DFT results

* trigonal MgTlO<sub>6</sub>Br in P312: revTPSS density of electronic states g(E) within roughly 0.2 eV on either side of the Fermi level 0.491 states/eV per atom
* V4FeW3 in Im-3m, +3.6% shear strain between [110] and [001]: DFT-r2SCAN density of electronic states g(E) within roughly 0.2 eV on either side of the Fermi level 0.471 states/eV per atom, strain-induced change in total energy 4.334 meV atom⁻¹, shear stress 3.012 GPa
* orthorhombic Hf<sub>3</sub>ZrCN<sub>3</sub> in Pmm2: optB88-vdW (remark: doubtful: the k-mesh, or the interpolation on it, may be too coarse) density of electronic states g(E) within roughly 0.2 eV on either side of the Fermi level 0.299 states/eV per atom
* trigonal intermetallic NbVW in P-3m1, +5.4% shear deformation between [0001] and [1-100]: DFT-r2SCAN density of electronic states g(E) within roughly 0.2 eV on either side of the Fermi level 1.057 states/eV per atom, strain-induced change in total energy 7.567 meV atom⁻¹, shear stress 3.275 GPa